Compound, Case, Theory, Remark, Result
zinc oxide, "interstitial Si atom (Si_i), minimum-energy geometry along the jump path", GGA-PBEsol, a rival form or path lies close; not checked against measurements, "Ω_rel for q = +4 with EF at the valence-band maximum 21.6 Å^3; relaxation volume of the defect with charge +4, electron chemical potential at the CBM 27.9 Å^3"
amorphous indium-zinc oxide (1:3 In:Zn), "Zn atom (bonded to 4 O; 2.73 Å from the defect) at an O vacancy holding one H (charge +1; as H on metal; the missing O was bonded to 2 In and 2 Zn; nearest metals In at 2.1 Å, Zn at 2.2 Å, In at 2.5 Å, Zn at 2.7 Å and Zn at 2.7 Å)", HSE06 on r²SCAN geometries, such values missed their lab check; a learned potential made the glass, C_Q(⁶⁷Zn) 18.2 MHz
silicon, "Ge–vacancy pair (Ge_Si–Va_Si), total magnetic moment 1 μB for q = +1 and 0 μB for q = 0", r²SCAN, the spin is unsure; a lower electronic state was found; from an extrapolated curve; such values missed their lab check, "Franck–Condon shift dFC in charge state +1, from the geometry of charge state 0 0.21 eV; Huang–Rhys factor in charge state +1, starting from the geometry of charge state 0 17"
the gas-phase dissociative electron attachment e⁻ + AsH2(OMe) → AsH(OMe) + H⁻, -, PBE0-D3(BJ)//ωB97X-D3(BJ), not checked against measurements, thermodynamic threshold energy at 0 K 2.28 eV
amorphous indium-zinc oxide (1:5 In:Zn), "O atom (bonded to 1 In and 3 Zn; 2.68 Å from the defect) at interstitial H (charge +1; as a hydroxyl; nearest metals Zn at 2.4 Å, Zn at 2.5 Å, Zn at 2.6 Å, Zn at 2.6 Å and Zn at 2.7 Å)", r²SCAN, "not checked against measurements; a learned potential made the glass; includes a lasting rearrangement of the glass; without the cell's charged background, about 0.2 eV higher per unit of positive charge; with the core hole its sign may differ", initial-state O 1s core-level shift (CLS) from the mean O binding energy in the defect-free film -0.58 eV; initial-state chemical shift of the O 1s XPS binding energy from the same atom's defect-free value -0.32 eV
a-InGaZnO (In:Ga:Zn = 10:1:1), "O atom (neighbours In at 2.16 Å (which has 5 O), In at 2.16 Å (6 O), In at 2.19 Å (5 O), In at 2.29 Å (5 O)), defect-free quenched configuration #3, spectral broadening 1 eV, measured ZnO peak used as the energy calibration standard", r²SCAN with a full core hole, not checked against measurements; a learned potential made the glass, O K-edge σ_abs at peak 1 of 2 0.90 Mb; O K-edge absorption cross section at the 2nd of 2 peaks 1.08 Mb
corundum (alumina), "Mg-for-Al substitution adjacent to an interstitial H atom (Mg_Al–H_i), charge +1, spin 1/2, about C1 symmetry, nucleus: O with 3 Al at 1.80 to 1.84 Å, 2.67 Å from the atom with the most spin", r²SCAN on HSE06 geometries, this charge is never the stable one; in a test radical the isotropic part was over 25% off the all-electron value, ¹⁷O hyperfine coupling (Axx + Ayy + Azz)/3 -8.18 MHz; ¹⁷O anisotropic HFCC A_aniso (A∥ = A_iso + 2A_aniso) -7.82 MHz
diamond (carbon), "Cl substitutional (Cl_C), charge 0, spin 3/2, about C2v symmetry, nucleus: C with 4 C at 1.52 to 1.55 Å, 2.3 Å from the atom with the most spin, mean of 2 alike", PBEsol on HSE06 geometries, the ground state is unsure, A_iso(¹³C) 9.04 MHz; dipolar ¹³C hyperfine coupling constant T (A∥ = a_iso + 2T) 0.72 MHz; atomic spin population (Voronoi partitioning) 0.022 electrons
an adlayer of Cp on Si-terminated NiSi2(111), 1.54 nm² cell, rev-vdW-DF2, lies above a mixture of thinner and denser layers in rev-vdW-DF2, "Φ at 3.3 adsorbates per nm² 4.21 eV; adsorbate Bader charge, averaged over the adlayer, at 3.3 adsorbates/nm² -0.97 e; Φ at 4.6 adsorbates per nm² 4.09 eV; adsorbate Bader charge, averaged over the adlayer, at 4.6 adsorbates/nm² -0.96 e"
oxygen interstitial in a-In2O3, "peroxide configuration when the defect charge is 0, one O coordinated to In at 2.13 and 2.32 Å, the other to In at 2.18, 2.20 and 2.47 Å", HISS, "a learned potential made the glass; not checked against measurements, and a related check on crystals missed; a single hole may be bound too weakly; one site in one model", effective U of the defect 0.30 eV
the reaction CH3C(CH2)CH3* → CH3C(CH)CH3* + H* on Al-terminated Al3Ti(110), -, optB88-vdW//rev-vdW-DF2, not checked against measurements, "energy change of the surface reaction, each species adsorbed on its own 0.17 eV"
gas-phase reaction SeHCl → SeH + Cl, -, PBE0-D3(BJ), -, bond dissociation enthalpy at 298 K 252.8 kJ mol⁻¹; entropy of reaction at 298 K and 1 bar 106 J/(mol K)
bare ruthenium(0001), "tetrakis(dimethylamido)titanium adsorbed on a full inhibitor layer of acetylacetone (enol) (bound by Hacac → C5H7O2* + ½ H2; 2.5 per nm²), less one molecule per cell,, lateral cell area: 1.57 nm²", transition-state theory on rev-vdW-DF2//r²SCAN+rVV10, not checked against measurements; with estimated vibrations, "Ea(molecular desorption, 250 °C) in the Arrhenius rate law 0.65 eV; log10 of the rate coefficient for molecular desorption in s⁻¹ at 150 °C 11.0; log10 of the rate coefficient for molecular desorption in s⁻¹ at 250 °C 12.5"
ZrCl4 adsorption on GaN(0001) covered by NH2 on 0.75 and NH3 on 0.25 of the top Ga atoms, "not dissociated, surface concentration 0.95E14 cm-2", HSE06-D3//r²SCAN+rVV10, not checked against measurements; the slab has an unscreened polarization field, "adsorption energy, negative when adsorption is favourable -1.97 eV"
a-SiO2 with a surface fluorine concentration of 4.1 at./nm², "etch step (*O)SiF3 + CHF3(g) → *OCHF2 + SiF4(g) (CHF3 breaking the last Si-O back bond; once the site has reacted with 1 HF), at the silicon atom originally bound to fluorine at 1.56, 1.57 and 1.57 Å and to oxygen at 1.61 Å, with the 1.61 Å bond being cleaved, 1.45 nm² slab model", transition-state theory on rev-vdW-DF2//r²SCAN+rVV10, "r2SCAN+rVV10 missed its lab check on barriers; one patch of a glass that a learned potential made; one site of one small amorphous model; the surface is metastable, as it has a lower form", log10 of the reaction rate per free site in s⁻¹ from the gas phase at 1 Torr and 25 °C -37.4; log10 of the reaction rate per free site in s⁻¹ from the gas phase at 1 Torr and 250 °C -21.0; log10 of the reaction rate per free site in s⁻¹ from the gas phase at 1 Torr and 600 °C -12.1; log10 of the rate constant in s⁻¹ for passage from the adsorbed state through the TS at 25 °C -27.8
sinoite (disilicon dinitride oxide), "oxygen–silicon divacancy (Va_O–Va_Si), charge -3, spin 1/2, about C1 symmetry, nucleus: N with 2 Si at 1.61 to 1.62 Å, 3.77 Å from the atom with the most spin", PBEsol on HSE06 geometries, -, a_iso(¹⁴N) 4.27 MHz; dipolar hyperfine coupling T of ¹⁴N (A∥ = A_iso + 2T) 0.54 MHz; quadrupolar coupling constant CQ for nitrogen-14 -1.06 MHz; atomic spin population (Voronoi partitioning) 0.017 electrons
bare Au(111), "ordered monolayer of the alkyne C10H18 (R-C≡CH → RCC* + ½ H2, R = octyl)", r²SCAN+rVV10 on rev-vdW-DF2 geometries, this kind of calculation missed its lab check; without the herringbone reconstruction, "most stable coverage by energy per molecule (among 3.92, 4.58 and 5.49) 3.92 molecules/nm²"
activated complex in the gas-phase conversion of Al(CH3)3 and Si(OH)(NH2)3 into Al(OSi(NH2)3)(CH3)2 and CH4, singlet path; second reactant: a molecular model of a silanol on nitride; surface modeled: silicon nitride, ωB97X-D3(BJ), -, length of the forming H–C bond 1.52 Å; Mayer bond order of the forming H-C bond 0.37
bare TiN(100) versus amorphous Si3N4 with 4.3 NH2 and 4.3 NH per nm², "initial uptake of (1-ethyl-1,4-cyclohexadiene)(ethylbenzene)ruthenium after the inhibitor butanal (100 Pa; a full layer wherever it stays), precursor at 10 Pa", transition-state theory on rev-vdW-DF2//r²SCAN+rVV10 (no better than guessing on published processes), "this method missed its lab check on sticking probabilities; first steps on ideal surfaces, not a film's selectivity; one patch of a glass that a learned potential made; the limits are for a further step that takes 1 s or no time; the slab has a lower form; this approach missed its lab check on selectivity; uptake on Si3N4 is rough; uptake on TiN(100) may be too low", lower limit of the base-10 logarithm of the rate of uptake on TiN(100) relative to that on Si3N4 at 150 °C -47.2; lower limit of the base-10 logarithm of the rate of uptake on TiN(100) relative to that on Si3N4 at 250 °C -37.9; lower limit of the base-10 logarithm of the rate of uptake on TiN(100) relative to that on Si3N4 at 350 °C -31.6; upper limit of the base-10 logarithm of the uptake rate on TiN(100) relative to Si3N4 at 150 °C -41.1; upper limit of the base-10 logarithm of the uptake rate on TiN(100) relative to Si3N4 at 250 °C -33.7; upper limit of the base-10 logarithm of the uptake rate on TiN(100) relative to Si3N4 at 350 °C -28.7
polar orthorhombic Hf0.5Zr0.5O2 (space group 29) with cation-site Pb at 6.25% and compensating O vacancies on 3.12% of the O sublattice, "at zero stress, one Hf15Zr15Pb2O62 SQS realization, spatially uniform switching, roles of polar and spacer layers exchanged", HSE06 on r²SCAN+rVV10 geometries, not checked against measurements, polarization reversal barrier 63.4 meV per formula unit
amorphous HfO2 with 6.7 OH per nm², "inhibitor layer of methoxytrimethylsilane (bound by SiMe3(OMe) + H* → SiC3H9* + CH4O), 1.19 nm² cell", optB88-vdW//r²SCAN+rVV10, r2SCAN+rVV10 missed its lab check on layers' densities and losses; one patch of a glass that a learned potential made, "saturation uptake per unit area, until sites run out or further molecules gain over 0.5 eV less than the first 3.3 molecules per nm²"
the Σ19 (116)[1-10] symmetric tilt grain boundary in fcc Cu, -, PBEsol + Landauer transport, the same calculation in r2SCAN missed its lab check; may include another fault beside the boundary; a lower structure may exist; may depend on the cell's size, specific resistance (resistance × area) 0.135 fΩ m²; average electron reflection coefficient 13.3 %; specific Landauer conductance (per unit area) 0.9802 ×10¹⁵ S/m²
"magnesium interstitial in hydrogenated SiCN glass, 39 at.% hydrogen", mean over the most stable site of each cell, PBEsol on r²SCAN geometries, not checked against measurements; the glass is a bond-switching model, trap level Et − Ev (2+/0) 1.12 eV
gas-phase dissociative ionization e⁻ + CoCp(C2H4) → CoCp + C2H4⁺ + 2 e⁻, -, PBE0-D3(BJ)//ωB97X-D3(BJ), not checked against measurements, thermodynamic threshold energy at 0 K 12.10 eV